Simulation summary

VScO$_{4}$ (Cmcm)
functional: r²SCAN
transverse speed of sound in a polycrystal: 3.902 km/s
elastic Debye temperature: 548.2 K

Mg2AgInSe4 (I-42m), at 4 GPa
functional: GGA-PBEsol
remark: doubtful
static dielectric constant: 8.8

Al$_{3}$RuWTi (Amm2)
functional: r²SCAN+SOC
remark: doubtful: it includes the strain energy of another functional's geometry
formation energy: -0.40 eV per atom

Ag$_{2}$RbFrTe$_{2}$ (P-3m1)
functional: HISS
calculated smallest direct gap: 1.537 eV
hole mass (harmonic mean over directions): 0.229 m_e
shear modulus (Hill average): 14.50 GPa
Young's modulus (Hill average): 36.35 GPa
elastic constant C11: 61.33 GPa
elastic constant C12: 25.14 GPa

Zn$_{3}$Be$_{2}$Se$_{4}$Te (R3m)
functional: GGA-PBEsol
elastic constant C13: 36.82 GPa
elastic constant C33: 130.7 GPa
elastic constant C44: 29.70 GPa
Poisson's ratio (Hill average): 0.282
longitudinal speed of sound in a polycrystal: 4.649 km/s
transverse speed of sound in a polycrystal: 2.562 km/s

GeC (P4$_{2}$/mnm)
functional: GFN1-xTB (tight binding)
volume: 13.1 Å³ per atom

Zn$_{2}$Fe$_{2}$OTe$_{3}$ (C222)
functional: HISS
remark: doubtful: it relaxed to a cell whose proportions differ from the given one's by over 8%
net magnetic moment: 0.00 μB per atom

Th2NAsO (P3m1), +1.5% biaxial strain in the (0001) plane
functional: PBE0
calculated band gap: 2.32 eV

TiZrHfN$_{3}$ (P-6m2)
functional: optB86b-vdW
remark: doubtful: it includes the strain energy of another functional's geometry
formation energy: -1.87 eV per atom

CuBa$_{2}$O$_{3}$ (Immm)
functional: SCAN
density of states within about 0.2 eV of the Fermi level: 0.115 states/eV per atom

LaSrSi$_{2}$ (Pmc2$_{1}$)
functional: MACE-MPA-0 (machine-learned potential)
remark: without LO-TO splitting
highest zone-center phonon frequency: 284 cm⁻¹

AuCuZnAl (F-43m)
functional: HSE06
lowest optical phonon at the zone centre (negative if imaginary): 97.44 cm⁻¹

K$_{2}$SCl$_{6}$ (Fm-3m)
functional: PET-OMAD-S (machine-learned potential)
bulk modulus: 16 GPa

TiZrCSe (P-6m2)
functional: GGA-PBEsol
bulk modulus: 169 GPa

ZnPt$_{3}$ (I4/mmm)
functional: optB88-vdW
density of states within about 0.2 eV of the Fermi level: 1.174 states/eV per atom
mean Fermi velocity: 2.488 10⁵ m/s

Pd$_{3}$Mo (R-3m)
functional: SevenNet-l3i5 (machine-learned potential)
lowest optical phonon at the zone centre (negative if imaginary): 57.39 cm⁻¹